DFT results

r2SCAN meta-GGA predicts that a (010) slab of barium indium bismuth phosphide Ba2In2Bi2P (C2/m) (slab thickness = 6.5 Å) has a γ_surf of 0.58 J m⁻².
DFT (PBEsol) gives KClF2 (11-20) (R-3m) (slab thickness = 10.8 Å) a γ_surf of 0.16 J m⁻².
r2SCAN+SOC predicts that the (111) surface of Rb2WBr6 (Fm-3m) (11.9 Å film) (remark: doubtful: it includes the strain energy of another functional's geometry) has a γ_surf of 0.09 J m⁻².
PET-MAD-S 1.6 (machine-learned potential) predicts that a (110) slab of vanadium carbide V3C (Cmcm) (slab thickness = 8.4 Å) has a γ_surf of 3.41 J m⁻².
HSE06 hybrid DFT predicts that intermetallic ScV4Ru5 (110) (P4/mmm) (slab thickness = 6.4 Å) (remark: doubtful: it includes the strain energy of another functional's geometry) has a γ_surf of 2.37 J m⁻².
r2SCAN meta-GGA predicts that a (010) slab of titanium copper silicide Ti4CuSi4 (C2/m) (slab thickness = 7.2 Å) has a γ_surf of 2.52 J m⁻².
HSE06 hybrid DFT predicts that intermetallic MnPd4 (001) (I4/m) (slab thickness = 3.9 Å) (remark: not the ground state; doubtful: it includes the strain energy of another functional's geometry) has a γ_surf of 1.50 J m⁻².
r2SCAN+D4 gives GaAl4P4As (010) (Cm) (slab thickness = 7.8 Å) (remark: doubtful: it includes the strain energy of another functional's geometry) a γ_surf of 1.08 J m⁻².
rev-vdW-DF2 predicts that a (110) slab of indium aluminum sulfide InAlS2 (C2/m) (slab thickness = 15.2 Å) (remark: doubtful: it includes the strain energy of another functional's geometry) has a γ_surf of 0.65 J m⁻².
DFT (PBEsol) gives intermetallic TiPd4 (001) (I4/m) (slab thickness = 7.7 Å) a γ_surf of 1.93 J m⁻².
PET-OMAD-S (machine-learned potential) predicts that intermetallic CaLaRh4In2 (11-20) (P-6m2) (slab thickness = 9.1 Å) has a γ_surf of 1.07 J m⁻².
r2SCAN+rVV10 predicts that the (110) surface of ZrWO4 (I41/amd) (3.5 Å film) has a γ_surf of 1.14 J m⁻².
DFT (PBEsol) gives intermetallic Sc5Rh4Sn (110) (P4/mmm) (slab thickness = 4.4 Å) a γ_surf of 1.49 J m⁻².
r2SCAN meta-GGA predicts that a (110) slab of hafnium zirconium tantalum silicide Hf2ZrTaSi2 (Fmm2) (slab thickness = 6.7 Å) has a γ_surf of 2.46 J m⁻².
DFT (PBEsol) gives the (110) surface of Sc3RhNi2 (P4/mmm) (6.6 Å film) a γ_surf of 1.60 J m⁻².
r2SCAN+rVV10 predicts that the (100) surface of Cd4FeOSe4 (I-4) (4.5 Å film) (remark: doubtful: it includes the strain energy of another functional's geometry) has a γ_surf of 0.68 J m⁻².
r2SCAN meta-GGA predicts that the (111) surface of ceria (CeO2) (Fm-3m) (9.3 Å film) has a γ_surf of 0.86 J m⁻². In experiments on CeO2 (Fm-3m), the mean surface energy is 0.86 J/m² (surface enthalpy, hydrated surface, averaged over facets, calorimetry on nanoparticles).
optB88-vdW predicts that anticotunnite Li2O (010) (slab thickness = 6.2 Å) has a γ_surf of 0.98 J m⁻².
r2SCAN meta-GGA predicts that intermetallic Mn6Ga5Al (010) (Cmmm) (slab thickness = 11.4 Å) has a γ_surf of 1.22 J m⁻².
mBEEF predicts that Hg2ZnSTe2 (100) (I-4m2) (slab thickness = 8.7 Å) (remark: doubtful: it includes the strain energy of another functional's geometry) has a γ_surf of 0.16 J m⁻².
HISS+SOC predicts that intermetallic MoIr (110) (P4/mmm) (slab thickness = 9.7 Å) (remark: doubtful: it includes the strain energy of another functional's geometry) has a γ_surf of 3.78 J m⁻².
r2SCAN meta-GGA gives intermetallic PdCu4 (010) (C2/m) (slab thickness = 3.7 Å) a γ_surf of 1.75 J m⁻².
TM predicts that intermetallic Ti2MoAu (110) (Fm-3m) (slab thickness = 4.5 Å) (remark: doubtful: it includes the strain energy of another functional's geometry) has a γ_surf of 2.30 J m⁻².
DFT (PBEsol) predicts that the (0001) surface of Ti2Mo5 (R-3m) (12.7 Å film) has a γ_surf of 3.48 J m⁻².
HSE06 hybrid DFT predicts that intermetallic Ru2PtNiAl4 (11-20) (R-3m) (slab thickness = 4.2 Å) (remark: doubtful: it includes the strain energy of another functional's geometry) has a γ_surf of 2.23 J m⁻².
r2SCAN+SOC gives MnP-type PtGe (110) (slab thickness = 6.2 Å) (remark: doubtful: it includes the strain energy of another functional's geometry) a γ_surf of 1.28 J m⁻².
HISS+SOC predicts that the (010) surface of Y2IrNi (P21/m) (8.1 Å film) (remark: doubtful: it includes the strain energy of another functional's geometry) has a γ_surf of 1.46 J m⁻².
MACE-MPA-0 (machine-learned potential) predicts that the (001) surface of VNbO4 (P2/c) (10.0 Å film) has a γ_surf of 1.03 J m⁻².
HISS gives the (010) surface of ScCoP (Pnma) (7.4 Å film) (remark: doubtful: it includes the strain energy of another functional's geometry) a γ_surf of 2.00 J m⁻².
DFT (PBEsol) predicts that intermetallic Y2Pt (001) (Pnma) (slab thickness = 8.7 Å) has a γ_surf of 1.08 J m⁻².
HSE06 hybrid DFT predicts that the (100) surface of La2Cr2CSi2 (I4/mmm) (9.9 Å film) (remark: doubtful: it includes the strain energy of another functional's geometry) has a γ_surf of 0.53 J m⁻².
MACE-MPA-0 (machine-learned potential) predicts that LaNiBN (100) (P4/nmm) (slab thickness = 3.7 Å) has a γ_surf of 1.21 J m⁻².